Computed values

crystal; system; functional; remark; result
Ta–Au pair (neutral atoms, isolated); lowest electronic state found, interaction energy divided by the bare nuclear Coulomb repulsion; scalar-relativistic r2SCAN; "not checked against measurements; lacks spin-orbit coupling, which matters here"; "Coulomb screening function at an internuclear distance of 1.1 Å 0.00248; Coulomb screening function at an internuclear distance of 1.2 Å 0.00169; Coulomb screening function at an internuclear distance of 1.3 Å 0.00115; Coulomb screening function at an internuclear distance of 1.4 Å 0.000773; Coulomb screening function at an internuclear distance of 1.5 Å 0.000512; Coulomb screening function at an internuclear distance of 1.6 Å 0.000330"
second intermediate in the aqueous cleavage of the Si-Si bond of Si(OH)-Si at a corner of a ten-atom cage cut from silicon and capped with H, as on a (111) face (a cluster model of silicon) by HF2⁻; "3 further explicit waters, etchant at 1 mol/L, associative path; at this point: with the bond broken and a new group on the center"; ωB97M-V/SMD//B3LYP-D4; -; "bond order (Wiberg) of the Si–Si linkage to the departing fragment 0.38; IAO charge on the central Si atom 0.99 e; q_IAO(leaving Si) -0.18 e; Wiberg bond index of the newly formed Si–F bond 0.47"
pristine Mo(110); "reaction Mo(CO)6 → Mo(CO)5* + CO* at a full inhibitor layer of aniline (bound by aniline → C6H6N* + ½ H2; 2.6 per nm²), 1.54 nm² surface unit cell, gas-phase pressure of 10 Pa"; transition-state theory on r2SCAN+rVV10; "not checked against measurements; with estimated vibrations"; "common logarithm of the net per-site reaction rate in s⁻¹ at 150 °C, competition from other reactions ignored -12.5; common logarithm of the net per-site reaction rate in s⁻¹ at 250 °C, competition from other reactions ignored -10.8; common logarithm of the net per-site reaction rate in s⁻¹ at 350 °C, competition from other reactions ignored -9.6"
rutile titania; copper atom occupying a titanium lattice site, charge -2, spin 1/2, about C2h symmetry, nucleus: O with 2 Ti at 1.82 to 1.91 Å and 1 Cu at 2.10 Å, 2.1 Å from the atom with the most spin, mean of 2 alike; HSE06; -; "smallest-magnitude principal value of the ¹⁷O hyperfine tensor -10.6 MHz; oxygen-17 hyperfine interaction tensor eigenvalue with the middle absolute value -11.0 MHz; principal component of A(¹⁷O) with the largest absolute value -29.8 MHz; core-polarization contribution to the ¹⁷O isotropic hyperfine coupling constant 4.89 MHz"